DFT results

ωB97M-V/C-PCM//B3LYP-D4 predicts that the aqueous cleavage of the Si-O bond of Si(OH)-O at a corner of the prism Si6O9, on the edge between its two triangles, whose other corners bear H (a cluster model of SiO2) by HF (3 additional explicit water molecules, 1 M etchant, associative pathway, not the lowest path found) (remark: this method missed its lab check) has a Gibbs energy barrier at 25 °C (largest rise from the reactants or any minimum reached first) of 65.0 kJ/mol.
PBEsol ΔSCF on r2SCAN+rVV10 geometries gives an N atom (bonded to 2 C and Si, and to Ti of the surface; one of 2 alike) of intact adsorbed SiMe2(NMe2)2 on clean TiN(100) (coverage 0.86 × 10¹⁴ cm⁻²) (remark: its lab check passed, but had no case like this; the hole is probably overscreened in this small cell) a core-level N 1s binding energy (from the Fermi level, calibrated to one measured line) of 400.78 eV and a core-level N 1s binding-energy shift (relative to the substrate's own line) of 3.35 eV.